formula, symmetry, case, theory, remark, result
monoclinic HfO2, P21/c, "Sc on Hf's site next to Ta on Hf's site, in its lowest form at each charge", HSE06, not checked against measurements, transition level above valence band (0/-1) 4.80 eV; pressure coefficient of the transition level's height above the valence band (0/-1) 16 meV/GPa; pressure coefficient of the transition level's depth below the conduction band (0/-1) -16 meV/GPa
aluminium nitride (AlN), -, "Ga(Al)-V(N) associate, net spin moment: 0 μB for charge +3, 1 μB for charge +2", HISS, such values missed their lab check, emission width at 0 K (electron capture at charge +3) 0.55 eV
amorphous InGaZnO4 (cooled at 3 K/ps), -, "In atom (neighbours O at 2.09, 2.11, 2.13, 2.18 and 2.23 Å; nearest metal Zn at 2.97 Å; 2.16 Å from the defect) at an O vacancy with one H 2.5 Å away (charge 0; as H on metal; the missing O was bonded to 3 In; the metals nearest to the vacant site are In at 2.1 Å, In at 2.1 Å, In at 2.2 Å, Zn at 2.9 Å and Ga at 3.5 Å)", r2SCAN, not checked against measurements; a learned potential made the glass; it may ionize in a larger cell; this method's Ga and In couplings were 30 to 70% too small in two measured radicals; the isotropic part lacks core polarization; this form is never the stable one in HSE06, isotropic ¹¹⁵In hyperfine coupling 947 MHz; principal ¹¹⁵In hyperfine value (smallest in size) 913 MHz; principal ¹¹⁵In hyperfine value (middle in size) 916 MHz; principal ¹¹⁵In hyperfine value (largest in size) 1013 MHz
La-doped HfO2/SiO2 on Si(001), -, "Si atom (bonded to 1 F at 1.59 Å, 1 O at 1.64 Å and 2 Si at 2.36 Å; bonded to the added F; 0.5 Å into the Si from the Si/SiO2 interface at the channel's lower face) at a Si dangling bond (backed by two Si and one O) with added F (charge 0; 0.2 Å into the amorphous SiO2 from the Si/SiO2 interface at the channel's lower face) in a stack", PBEsol ΔSCF on HSE06 geometries, atoms' shifts narrowly missed their lab check; one small model of the interface; the frozen core made Si's shifts 12% too large in test molecules, core-level Si 2p binding-energy shift (relative to the same atom without the defect) 0.77 eV; initial-state part of the Si 2p shift (relative to the same atom without the defect) 0.63 eV; final-state (screening) part of the Si 2p shift (relative to the same atom without the defect) 0.14 eV
α-cristobalite SiO2(101) with 4.9 F atoms per nm², -, "etch step (*O)SiF3 + Cl(g) → *O• + SiClF3(g) (Cl• breaking the last Si-O back bond, from the Si side; once the site has reacted with 2 HF), lateral cell area of 1.63 nm²", RPBE//r2SCAN+rVV10, not checked against measurements; without the halogen atom's spin-orbit coupling, "adsorption energy before reaction (negative if bound) 0.25 eV; reaction energy (from the separated reactants to the separated products) 0.56 eV; reaction energy (from the separated reactants to the adsorbed products, before desorption) 0.70 eV"
vacancy on an O site in a stack of m-HfO2(010) with Mo(110) electrodes on both sides, -, "interface #1, 6.7 Å from the electrode's outermost atomic layer, in the monoclinic phase of HfO2, CN = 4 (Hf), 9.4×10¹³/cm²", HSE06, one site in one model, "charge state at the electrode's Fermi level 0.00 e; number of Bader electrons that the electrode gains from the defect 0.00; shortest distance across the vacancy, Hf-Hf 3.38 Å"
"HCl* → Cl* + H* on CoSi2(111), Si termination, N precoverage 5.4 nm⁻²", -, simulation cell of 1.12 nm² in the surface plane, rev-vdW-DF2, this method missed its lab check on clean surfaces' barriers; the surface itself rearranges; counts from the reactant's rearranged layer; may include a further rebuilding of the surface; the layer is metastable, "energy of the transition state relative to the gas-phase reactant -0.05 eV; energy of the transition state less that on the clean surface, both relative to the gas -0.04 eV"
"amorphous Si2N2O with 1.7 NH2, 3.4 OH and 3.4 NH per nm²", -, "etch step (*O)SiF3 + H2O(g) → *OH + SiF3(OH)(g) (H2O breaking the last Si-O back bond; once the site has reacted with 2 HF; the site also has a dative bond to *NH2), at the Si that starts bonded to F at 1.64, F at 1.64, F at 1.67, N at 1.74 and O at 1.77 Å, whose 1.77 Å bond breaks, 1.18 nm² cell", RPBE//r2SCAN+rVV10, "not checked against measurements; its edge-sharing tetrahedra may be unusually reactive; one patch of a glass that a learned potential made; one site of one small amorphous model; other bonds change too; the reference surface relaxed to a lower form; the surface is metastable, as it has a lower form", "reaction energy (from the separated reactants to the separated products) -0.86 eV; reaction energy (from the separated reactants to the adsorbed products, before desorption) -0.90 eV; desorption energy of the gaseous product 0.05 eV"
elemental silicon (Si), -, "Sb(Si)-F(i) associate, net spin moment: 0 μB for charge +2, 1 μB for charge +1", HISS, one charge is never the lowest (negative U); the pair isn't bound at some charges; such values missed their lab check, "relaxation energy (charge +2, from the geometry of charge +1) 0.30 eV; Huang Rhys factor (charge +2, from the geometry of charge +1) 9.9; effective phonon energy (charge +2, along the +2/+1 configuration coordinate) 31 meV; effective phonon energy (charge +1, along the +2/+1 configuration coordinate) 16 meV; emission width at 0 K (hole capture at charge +1) 0.24 eV"
interstitial Ru in amorphous TeO2, -, "net charge +4, Fermi energy at midgap, cell average over ground-state sites", r2SCAN, not checked against measurements; a learned potential made the glass, solution energy (against bulk Ru) 2.06 eV; solution energy (against a free Ru atom) -4.21 eV
amorphous In-Ga-Zn-O (In:Ga:Zn = 5:1:3), -, "Zn atom (bonded to 5 O; 3.33 Å from the defect) at an O vacancy holding one H (charge +1; as H on metal; the missing O was bonded to 2 In and 2 Zn; nearest metals Zn at 1.8 Å, In at 2.2 Å, In at 2.2 Å, Zn at 2.9 Å and Zn at 3.5 Å)", r2SCAN, "such values missed their lab check; a learned potential made the glass; the sign means little, as η is near 1", quadrupole coupling C_Q of ⁶⁷Zn 10.7 MHz; field-gradient asymmetry η 0.93
Mo-O bond breaking by HF2⁻(aq) in MoO3 modeled as a MoO2(OH)-OMoO2OH cluster, -, "microsolvated by 3 extra waters, 1 mol/L etchant, metal binds the entering ligand first", ωB97M-V/C-PCM//B3LYP-D4, "this method missed its lab check; includes the metal's uptake of water; the metal may hold too few waters; forms with a further bridge, which can be much lower, were left out", "Gibbs energy of the reactant complex relative to the separated reactants (25 °C) -42.6 kJ/mol; Gibbs energy of the first intermediate relative to the separated reactants (with the bond whole and a new group other than water on the metal, 25 °C) -50.0 kJ/mol; Gibbs energy of the third transition state relative to the separated reactants (Mo-O breaks, 25 °C) -42.2 kJ/mol"
the gas-phase protolysis CuI + (CH3)3CNH2 → Cu((CH3)3CNH) + HI, -, -, ωB97M-V//ωB97X-D3(BJ), this method missed its lab check on transition metals' reaction enthalpies, reaction enthalpy at 298 K 181.7 kJ/mol; Gibbs energy of reaction at 100 °C and 1 bar 182.7 kJ/mol; Gibbs energy of reaction at 200 °C and 1 bar 183.2 kJ/mol; Gibbs energy of reaction at 300 °C and 1 bar 183.6 kJ/mol; Gibbs energy of reaction at 400 °C and 1 bar 184.0 kJ/mol
titanium trialuminide (TiAl3), I4/mmm, "S(i), 1 bar S2 atmosphere, in the absence of compound formation", RPBE on rescaled r2SCAN geometries, not checked against measurements, log10 of the solubility in S atoms per host atom (100 °C) -26.5; log10 of the solubility in S atoms per host atom (400 °C) -17.1; log10 of the solubility in S atoms per host atom (800 °C) -12.7
an extra Ag atom in borosilicate glass with four B to 15 Si, -, Fermi level at mid-gap, DD-PBE0 on r2SCAN geometries, not checked against measurements; the glass is a bond-switching model, most stable charge state 1 e
O-doped Σ9 (221)[1-10] symmetric tilt grain boundary in bcc W, -, "interstitial occupancy, solute areal density of 1.11×10¹⁴ cm⁻²", PBEsol + Landauer transport, the same calculation in r2SCAN missed its lab check on pure metals' clean boundaries; may not be converged, specific resistance added to the clean boundary's 0.020 fΩ m²; specific resistance 1.70 fΩ m²; mean electron reflection probability 60.9 %; Landauer conductance per area 0.3586 ×10¹⁵ S/m²
gaseous SiMe3(NMe2), -, name: (dimethylamino)trimethylsilane (DMATMS), binary-encounter-Bethe (BEB) theory on G0W0 levels//ωB97X-D3(BJ), this method missed its lab check, peak total electron-impact ionization cross section 21.8 Å²
sapphire (aluminum(III) oxide), -, Ti(i), DD-RSH-CAM, a lower state may be missing; less sure for a partly filled d or f shell; the host's gap may be too wide; this method missed its lab check, transition level above valence band (-2/-4) 9.20 eV; transition level below conduction band (-2/-4) 0.79 eV
bare Ru(0001), -, "band of the antisymmetric C-H stretch of CH3 bonded to Al (2 modes per cell) at the reacting site before the step AlMe2* → AlMe* + Me* (earlier: AlMe3 monomer dissociates at its bond to Me), 1.0 nm² cell", r2SCAN+rVV10, "not checked against measurements; one Me had left the Al atom beforehand, which the equation doesn't show; other bonds also changed, which the equation doesn't show", "infrared intensity (per cell, field normal to the surface) 0.0 km/mol"
Mg at the Σ19 (116)[1-10] STGB in bcc Mo, -, one segregated atom for every 0.61 nm² of boundary, PBEsol, the same calculation in r2SCAN missed its lab check, segregation energy from a substitutional site in bulk Mo (negative if bound) (most stable site) -0.96 eV
the aqueous cleavage of the Ge-O bond of GeH(GeH3)2-OH (a cluster model of germanium) by OH⁻, -, "3 further explicit waters, etchant at 1 mol/L, associative path", PBE0-D3(BJ)/SMD//B3LYP-D4, this method missed its lab check, "Gibbs energy of the reactant complex relative to the separated reactants (25 °C) 11.0 kJ/mol; Gibbs energy of the first transition state relative to the separated reactants (Ge-O forms and H transfer, 25 °C) 38.8 kJ/mol; Gibbs energy of the intermediate relative to the separated reactants (adduct, 25 °C) 38.2 kJ/mol; Gibbs energy of the second transition state relative to the separated reactants (Ge-O breaks and H transfer, 25 °C) 38.4 kJ/mol; Gibbs energy of the product complex relative to the separated reactants (25 °C) 12.6 kJ/mol"
zinc-blende GaAs, F-43m, "F on As's site, net spin 0 μB at charge +2 and 1 μB at charge +1", DD-r2SCAN, one charge is never the lowest (negative U), transition level above valence band (+2/+1) 0.71 eV; transition level below conduction band (+2/+1) 0.63 eV
"GaN(0001), with three F for every four top Ga atoms", -, "ligand transfer F* + AlCl(CH3)2 → CH3* + AlFCl(CH3), which hands CH3 to a top Ga atom (originally bonded to 3 N and 3 F), 1.40 nm² cell", RPBE//r2SCAN+rVV10, not checked against measurements; other bonds change too; the polar slab has an unscreened field, adsorption energy before reaction (negative if bound) -1.59 eV; reaction energy (from the separated reactants to the separated products) -0.72 eV; desorption energy of the gaseous product 1.99 eV
clean anatase-TiO2(101), -, "reaction SiH3(NiPr2) → SiH3* + NiPr2* (dissociative adsorption), periodic cell with a 1.16 nm² cross section", transition-state theory on HSE06-D3(BJ)//r2SCAN+rVV10, r2SCAN+rVV10 missed its lab check on barriers, "log10 of the rate constant of crossing the barrier in s⁻¹ (from the adsorbed state, 100 °C) 4.2; log10 of the rate constant of crossing the barrier in s⁻¹ (from the adsorbed state, 200 °C) 6.0; log10 of the rate constant of crossing the barrier in s⁻¹ (from the adsorbed state, 300 °C) 7.1; log10 of the rate constant of crossing the barrier in s⁻¹ (from the adsorbed state, 400 °C) 7.9"
reaction Ni(tmeda)Cl2* → NiCl2* + tmeda* on Al/Ni-terminated NiAl(110) precovered with 21.9 Ni per nm², -, "1.64 nm² cell, tmeda: tetramethylethylenediamine", optB88-vdW//rev-vdW-DF2, "the same calculation in rev-vdW-DF2 missed its lab check on clean surfaces' barriers; the program warned about an electronic state; an adsorbed state may be short-lived; the path may rise further; only an estimate, as no saddle converged", activation barrier from the adsorbed reactant 0.05 eV
amorphous In-Ga oxide (In:Ga = 1:2), -, "Ga atom (bonded to 6 O; to 5 O without the defect; 2.99 Å from the defect) at an O vacancy (charge 0; the missing O was bonded to 1 In and 2 Ga; nearest metals Ga at 1.6 Å, In at 1.7 Å, Ga at 1.9 Å, Ga at 3.0 Å and Ga at 3.4 Å)", r2SCAN, not checked against measurements; a learned potential made the glass; with the core hole its sign may differ, initial-state Ga 1s binding-energy shift (relative to its element's mean in the defect-free film) -0.14 eV; initial-state Ga 1s binding-energy shift (relative to the same atom without the defect) -0.16 eV
"SiMe3Cl adsorbed on Ge(111), with one Cl on each top Ge atom", -, "molecular adsorption, coverage 0.80 nm⁻²", rev-vdW-DF2//r2SCAN+rVV10, not checked against measurements, adsorption energy (negative if bound) -0.29 eV
rhombohedral lanthanum aluminium oxide, -, As(La), DD-RSH-CAM, -, "distance from the As atom to its nearest neighbour, O (charge -2) 1.94 Å; displacement of the As atom from the lattice site (charge -2) 0.72 Å"
F on O's site in amorphous In-Ga-Zn oxide (In:Ga:Zn = 1:3:6), -, "at an O site originally bonded to Ga at 1.87 Å, Ga at 1.95 Å, Zn at 1.99 Å, Zn at 2.33 Å", HISS, a learned potential made the glass; not checked against measurements; one site in one model, "Fermi level, counted upwards from the conduction band minimum, at which the ion takes two electrons and parts into a neutral O vacancy and a distant ion (charge +1) 0.12 eV"
the first transition state in the aqueous cleavage of the Si-Si bond of SiH3-SiH3 (a cluster model of silicon) by F⁻, -, "2 further explicit waters, etchant at 1 mol/L, associative path; at this point: Si-F forms", ωB97M-V/SMD//B3LYP-D4, -, Si-Si Wiberg bond order (bond to the leaving group) 0.98; intrinsic atomic orbital charge on the central Si 0.52 e; intrinsic atomic orbital charge on the leaving Si 0.34 e; Si-F Wiberg bond order (forming bond) 0.22
"vacancy-compensated Zn-doped ZrO2 in the antipolar Pbca structure, 3.12% Zn on cation sites, 1.56% V_O on O sites", -, "coherent with the (111) plane of the polar phase at -2% biaxial strain, in its own most stable orientation, one SQS supercell (Zr31ZnO63)", r2SCAN+rVV10, not checked against measurements, shortest edge of the pseudocubic cell 5.005 Å; middle edge of the pseudocubic cell 5.062 Å; longest edge of the pseudocubic cell 5.220 Å
bilayer of GaSe-type Ga2SSe (S-Ga-Ga-Se from the bottom) sliding from AbbA BaaB to AbbA CbbC stacking, -, "sites labeled bottom to top, uppercase for anions and lowercase for cations", LDA, not checked against measurements; the LDA lacks long-range dispersion, interlayer binding energy (in AbbA BaaB stacking) 8.60 meV/Å²